DFT results

Q: What does PBEsol ΔSCF on r²SCAN+rVV10 geometries give for a C atom (bonded to 2 C and N) of intact adsorbed aniline on hydroxylated α-Al2O3(1-102) surface with 4.1 terminal and 4.1 bridging OH groups per nm² (areal coverage of 0.82 per square nanometer) (remark: not checked against measurements)?
A: The ΔBE(C 1s) vs. C bonded to N and 2 C in C6H5NH2(g) is -0.52 eV.

Q: What does PBEsol ΔSCF on r²SCAN+rVV10 geometries give for a C atom (in C12H33HfN4; bonded to 2 H, N and C; one of 4 alike) of reacted Hf(NEtMe)4 (turned into C12H33HfN4 (with H from the slab, on Hf and O)) on hydroxylated m-HfO2(-111) surface with terminal OH, bridging OH and H2O coverages of 2.3, 2.3 and 2.3 nm⁻² (areal coverage of 0.76 per square nanometer) (remark: not checked against measurements; other products may be lower)?
A: The C 1s chemical shift referenced to the carbon atom bonded to 2 H, N and C in the free tetrakis(ethylmethylamido)hafnium molecule is -0.36 eV.

Task: estimate the RPBE ΔSCF on r²SCAN+rVV10 geometries result for a C atom (in C6H8Ru; bonded to 2 H and 2 C; one of 2 alike) of reacted (benzene)(1,3-cyclohexadiene)ruthenium (split into C6H8Ru (on O and Ru) and C6H6 (with no bond to the surface)) on O-precovered Ru(0001) (0.25 ML, hcp sites, 2×2) (areal coverage of 0.99 per square nanometer) (remark: not checked against measurements; other products may be lower).
Answer: core-level C 1s binding-energy shift (relative to C bonded to 2 H and 2 C in gaseous Ru(C6H6)(chd), after adding the adsorbate-free surface's work function) 0.22 eV

Q: What does PBEsol ΔSCF on r²SCAN+rVV10 geometries give for a C atom (in C4H13N2OTi; bonded to 3 H and N; one of 4 alike) of the adsorbed product of the step O-Ti(NMe2)3* + H2O → O-Ti(NMe2)2(OH)* + HNMe2 (earlier: Ti(NMe2)4 binds at O-H and loses NMe2 as HNMe2) on hydroxyl-covered anatase TiO2(001) with a terminal OH density of 4.7 × 10¹⁴ cm⁻² (areal coverage of 0.78 per square nanometer) (remark: not checked against measurements; the real surface's full reconstruction is left out; the product may have lower forms)?
A: The C 1s core-level shift referenced to C with 3 H neighbours and one N neighbour in Ti(NMe2)4 vapour, averaged over 8 such atoms is -0.01 eV.

Task: estimate the HSE06 ΔSCF on r²SCAN+rVV10 geometries result for a C atom (in C6H6N; bonded to 2 C and N) of reacted aniline (split into C7H9N (with CH3 from the slab, with no bond to the surface) and H (on O)) on low-cristobalite SiO2(101) covered with OCH3 at an areal density of 4.9 nm⁻² (areal coverage of 0.61 per square nanometer) (remark: not checked against measurements; other products may be lower).
Answer: ΔBE(C 1s) vs. C bonded to N and 2 C in C6H5NH2(g) -1.01 eV

Q: What does PBEsol ΔSCF on r²SCAN+rVV10 geometries give for a C atom (bonded to H and 2 C, and to Cu of the surface; one of 3 alike) of intact adsorbed (1,3-cyclohexadiene)(methylcyclopentadienyl)iridium on bare Cu(111) (coverage 0.67 per nm²) (remark: not checked against measurements; partly dissociated, with a bond stretched by over 18%)?
A: The core-level C 1s binding-energy shift (relative to C bonded to H, 2 C and Ir in gaseous Ir(MeCp)(chd), a mean over 3 such atoms, after adding the adsorbate-free surface's work function) is -1.24 eV.

Task: estimate the HSE06 ΔSCF result for a C atom (bonded to 4 Si at 1.81 to 1.90 Å; 2.6 Å from the defect's centre; 4.0 Å into the 4H-SiC from the interface at the Si face (0001) of 4H-SiC) at interstitial H (charge +1; 2.0 Å into the 4H-SiC from the interface at the Si face (0001) of 4H-SiC) in a stack of SiO2/4H-SiC structure (polar faces) after nitridation (remark: atoms' shifts narrowly missed their lab check; one small model of the interface).
Answer: ΔBE(C 1s) vs. the interior average of defect-free 4H-SiC 0.50 eV

Task: estimate the PBEsol ΔSCF on r²SCAN+rVV10 geometries result for a C atom (bonded to 3 H and N; one of 4 alike) of intact adsorbed SiMe2(NMe2)2 on bare β-Si3N4 (0001) surface (areal coverage of 0.67 per square nanometer) (remark: not checked against measurements; the surface is metastable, as it has a lower form; at best metastable, as a reacted form is lower).
Answer: C 1s BE shift referenced to C attached to 3 H and one N in BDMADMS vapor 0.16 eV